Simulation summary

diamond (C), H_i–Be_C, charge 0, spin 1/2, about Cs symmetry, nucleus: C with 4 C at 1.53 to 1.55 Å, 2.42 Å from the atom with the most spin, mean of 2 alike by HSE (remark: probably depends on the cell's size) => A_iso(¹³C) 14.3 MHz, b(¹³C) (where A∥ = a + 2b) 5.08 MHz, spin density integrated over the atom's Voronoi cell 0.035 electrons, local s-channel spin population (PAW-sphere projection) 0.003 electrons, spin-up minus spin-down p occupation in the atom's PAW sphere 0.025 electrons
4H-CSi, vanadium on the Si site complexed with Cl on the C site, 4H polytype, charge 0, spin 1, on the quasi-cubic site of C and the quasi-cubic site of Si, about Cs symmetry, nucleus: C with 3 Si at 1.84 Å and 1 V at 1.98 Å, 1.98 Å from the atom with the most spin, mean of 3 alike by DD-PBE0 on HSE06 geometries => A_iso(¹³C) -9.99 MHz, b(¹³C) (where A∥ = a + 2b) 1.57 MHz, spin density integrated over the atom's Voronoi cell 0.005 electrons
m-O2Zr, Sr_Zr–C_O, charge +1, spin 1/2, on the O site with 3 Zr at a mean 2.09 Å, about C1 symmetry, nucleus: C with 2 O at 1.35 to 1.44 Å, 3 Zr at 2.43 to 2.77 Å and 1 Sr at 2.54 Å, part of the defect and with the most spin by HSE (remark: this charge is never the stable one) => A_iso(¹³C) 102 MHz, b(¹³C) (where A∥ = a + 2b) 58.6 MHz, spin density integrated over the atom's Voronoi cell 0.560 electrons, local s-channel spin population (PAW-sphere projection) 0.024 electrons, spin-up minus spin-down p occupation in the atom's PAW sphere 0.291 electrons
wurtzite AlN [P63mc], C on N's site next to C on N's site, charge +3, spin 1/2, about Cs symmetry, nucleus: C with 1 C at 1.34 Å and 2 Al at 2.05 to 2.24 Å, part of the defect and with the most spin by HSE => A_iso(¹³C) 24.1 MHz, b(¹³C) (where A∥ = a + 2b) 31.0 MHz, spin density integrated over the atom's Voronoi cell 0.334 electrons, local s-channel spin population (PAW-sphere projection) 0.009 electrons, spin-up minus spin-down p occupation in the atom's PAW sphere 0.158 electrons